Within r²SCAN, filled skutterudite PrFe4As12 is found to have a ΔE_f of -0.3 eV atom⁻¹.
Within HSE, W4B7N7S8 (P-6) is found to have a calculated smallest valence-to-conduction band separation at the same k-point of 1.89 eV and a calculated band gap including spin-orbit coupling of 1.45 eV.
Within r²SCAN, ordered BeTe0.5Se0.5 (Pna2_1) is found to have a ρ of 4.70 g/cm3, a formation energy with respect to competing phases of 32 meV per atom and a crystal binding energy relative to isolated atoms of 3.77 eV atom⁻¹.
The (001) surface of NaNi2Ge2 (I4/mmm) (no spin) was studied in r²SCAN, where its workfunction equals 2.5 eV.
Within r²SCAN, the (211) surface of Sc2Os (I4/mcm) is found to have an E_surf of 1.6 J/m2.
Ga7TcSi8O28 (P1) was studied in r²SCAN, where its formation energy with respect to competing phases equals 70 meV per atom.
The (0001) face of Rh2In2Sn (P3m1) (slab: large) was studied in r²SCAN, where its hydrogen adsorption energy calculated with the r²SCAN functional equals -0.46 eV, its sulfur adsorption energy calculated with the r²SCAN functional equals -0.97 eV and its difference in adsorption energies (H minus S) at the r²SCAN level equals 0.52 eV.
Within r²SCAN, CoSc3O6 (R-3) is found to have a bulk modulus of 196 GPa.
BaSr3HfSnO7S (C2/m) was studied in r²SCAN, where its ΔE_f equals -3.0 eV atom⁻¹.
CsV3O8 (P2_1/m) was studied in r²SCAN+rVV10, where its ΔE_f equals -2.6 eV atom⁻¹.
Zn2Al2S5 (I-4m2) was studied in HSE, where its calculated E_g equals 2.6 eV.
Within r²SCAN, NaSr3SiS3 (I-43m) is found to have a ρ of 3.17 g/cm3, a formation energy with respect to competing phases of 64 meV per atom and a crystal binding energy relative to isolated atoms of 4.30 eV atom⁻¹.